First-principles data

B2 CoGa, +2.25% shear strain between [001] and [110] by optB88-vdW → density of states within about 0.2 eV of the Fermi energy 0.779 states/eV per atom, average vF 2.493 10⁵ m/s, E_strain 1.867 meV atom⁻¹, tangential stress 2.179 GPa
orthorhombic SnTaGe2 [Pmc21] by HSE06 → density of states within about 0.2 eV of the Fermi energy 0.296 states/eV per atom
orthorhombic TiFeO3 [Amm2] by AM05 → density of states within about 0.2 eV of the Fermi energy 0.416 states/eV per atom, spin polarization near the Fermi level -99.74 %, maximum local spin moment 3.523 μB [experimental value: TiFeO3 (ilmenite, R-3): ordered moment 4 μB (for Fe)]
tetragonal AgIn5 [P4/mmm] by MS2 → density of states within about 0.2 eV of the Fermi energy 0.450 states/eV per atom
hexagonal SrPt2Cu3 [P6/mmm], on the lattice of SrPt2Au3 by r2SCAN → density of states within about 0.2 eV of the Fermi energy 0.375 states/eV per atom, orientationally averaged unscreened plasma frequency 4.950 eV, intraband plasma energy for polarisation parallel to the basal plane 4.354 eV, c-axis Drude plasma frequency 5.965 eV, direction-averaged ρλ 15.12 10⁻¹⁶ Ω m², basal-plane resistivity scaling figure of merit (ρ0λ) 18.57 10⁻¹⁶ Ω m²
rhombohedral Ga2Al3 [R-3m] by LDA → density of states within about 0.2 eV of the Fermi energy 0.411 states/eV per atom
orthorhombic Mo5RuCuAl [Pmm2] by HISS → density of states within about 0.2 eV of the Fermi energy 0.412 states/eV per atom
B2 TiRu [Pm-3m] by LAK → density of states within about 0.2 eV of the Fermi energy 0.207 states/eV per atom, average vF 7.103 10⁵ m/s
orthorhombic ZnBiP [I212121] by PBEsol → density of states within about 0.2 eV of the Fermi energy 0.034 states/eV per atom
tetragonal Ba2SrNa [P4mm] by r2SCAN+SOC → density of states within about 0.2 eV of the Fermi energy 1.257 states/eV per atom, average vF 2.221 10⁵ m/s
SrZn2Ga3 [P6/mmm] by LDA → density of states within about 0.2 eV of the Fermi energy 0.337 states/eV per atom
orthorhombic ZrAgInSn [Pmmm] by HSE06 → density of states within about 0.2 eV of the Fermi energy 0.328 states/eV per atom, average vF 7.038 10⁵ m/s
trigonal HgPbSe [P3m1], on the lattice of HgSnSe by PBEsol → density of states within about 0.2 eV of the Fermi energy 0.209 states/eV per atom, average vF 7.631 10⁵ m/s
L12 TiPd3, +2% biaxial strain in the (001) plane by rVV10 → density of states within about 0.2 eV of the Fermi energy 0.737 states/eV per atom, average vF 1.812 10⁵ m/s, E_strain 7.805 meV atom⁻¹, ⟨σ∥⟩ (tension positive) 4.221 GPa
rhombohedral TiNbMoP3 [R3] by PBEsol → density of states within about 0.2 eV of the Fermi energy 0.196 states/eV per atom, Hill-averaged shear modulus GH 125.9 GPa, aggregate Young's modulus Y (VRH) 310.7 GPa, elastic constant C11 285.6 GPa, elastic constant C12 102.1 GPa, elastic constant C13 153.5 GPa
Hg4Ag3 [I4/mmm] by r2SCAN+SOC → density of states within about 0.2 eV of the Fermi energy 0.297 states/eV per atom
tetragonal UNI [P4/nmm] by rVV10 (remark: doubtful) → density of states within about 0.2 eV of the Fermi energy 1.198 states/eV per atom, spin polarization near the Fermi level 100 %, maximum local spin moment 1.594 μB
cubic ScRhNiIn [F-43m] by BLYP → density of states within about 0.2 eV of the Fermi energy 0.813 states/eV per atom, average vF 4.018 10⁵ m/s
tetragonal Pd4GeSi [P4/mmm] by PBEsol → density of states within about 0.2 eV of the Fermi energy 0.312 states/eV per atom, Hill-averaged shear modulus GH 47.87 GPa, aggregate Young's modulus Y (VRH) 131.3 GPa, elastic constant C11 222.5 GPa, elastic constant C12 175.4 GPa, elastic constant C13 130.8 GPa
hexagonal Zr3Pb [P63/mmc] by HSE06 → density of states within about 0.2 eV of the Fermi energy 0.723 states/eV per atom
orthorhombic ScPtZn [Cmcm] by r2SCAN+D3(BJ)+SOC → density of states within about 0.2 eV of the Fermi energy 0.447 states/eV per atom
SnGe5C2 [Cmm2], at 4 GPa by HSE06 → density of states within about 0.2 eV of the Fermi energy 0.056 states/eV per atom
tetragonal Ti2VSi2 [P4/mbm], +1% uniaxial strain along [110], other dimensions held by r2SCAN → density of states within about 0.2 eV of the Fermi energy 0.502 states/eV per atom, E_strain 1.540 meV atom⁻¹, uniaxial stress (+ tensile, − compressive) 3.282 GPa
tetragonal MgPt2In [I4/mmm], +3% biaxial strain in the (001) plane by optB88-vdW → density of states within about 0.2 eV of the Fermi energy 0.486 states/eV per atom, average vF 6.770 10⁵ m/s, E_strain 4.139 meV atom⁻¹, ⟨σ∥⟩ (tension positive) 1.061 GPa
tetragonal AgScZr2 [P4mm] by AM05 → density of states within about 0.2 eV of the Fermi energy 1.136 states/eV per atom, average vF 2.292 10⁵ m/s
BiCuO4 [Cmmm], -1% biaxial strain in the (001) plane by HISS (remark: doubtful: it relaxed to a cell whose proportions differ from the given one's by over 8%) → density of states within about 0.2 eV of the Fermi energy 0.143 states/eV per atom, E_strain 2.149 meV atom⁻¹, ⟨σ∥⟩ (tension positive) -3.281 GPa
orthorhombic BaZn2SiGe [Imm2], on the lattice of BaZn2AlGe by vdW-DF-C09 → density of states within about 0.2 eV of the Fermi energy 0.250 states/eV per atom
tetragonal YZrIr2Al [I-4m2], +2.4% uniaxial strain along [001], other dimensions held by HSEsol+SOC → density of states within about 0.2 eV of the Fermi energy 0.471 states/eV per atom, E_strain 8.604 meV atom⁻¹, uniaxial stress (+ tensile, − compressive) 5.916 GPa
L12 CrPd3 [Pm-3m], +4.5% shear strain between [110] and [001] by HSE06 (remark: not the ground state) → density of states within about 0.2 eV of the Fermi energy 0.628 states/eV per atom, spin polarization near the Fermi level 47.07 %, maximum local spin moment 3.684 μB, E_strain -17.18 meV atom⁻¹, tangential stress 3.671 GPa
orthorhombic ZrPd5 [Cmmm] by PBEsol → density of states within about 0.2 eV of the Fermi energy 0.431 states/eV per atom, Hill-averaged shear modulus GH 76.55 GPa, aggregate Young's modulus Y (VRH) 202.9 GPa, isotropic Poisson ratio (VRH) 0.326, longitudinal wave velocity of the polycrystalline aggregate 5.128 km s⁻¹, polycrystalline shear wave velocity 2.608 km s⁻¹
HfPdGeSi [Pmn21] by optPBE-vdW → density of states within about 0.2 eV of the Fermi energy 0.398 states/eV per atom
hexagonal WHfS4 [P-6m2] by AM05+SOC → density of states within about 0.2 eV of the Fermi energy 0.226 states/eV per atom